Simulation summary

- gamma-copper(I) chloride, (110) surface, 5.6 Å film: DFT-PBEsol E_surf -0.02 J/m^2